Simulation summary

At the r2SCAN level, BaNi6Ga4 in P-6m2 shows a plasma frequency of 3.21 eV, a rms Fermi velocity of 3.01 ×10⁵ m/s, a resistivity times mean free path of 17.4 ×10⁻¹⁶ Ω m², a lowest plasma frequency of 3.19 eV, a highest plasma frequency of 3.24 eV and a resistivity times mean free path along best axis of 15.8 ×10⁻¹⁶ Ω m².